Calculated properties

- tetragonal Fr$_2$NiH$_4$ (I4/mmm, tetragonal): PET-MAD-S 1.6 (machine-learned potential) bulk modulus K 13 GPa
- IrPt6Ag3 (P3m1): MACE-MPA-0 (machine-learned potential) bulk modulus K 181 GPa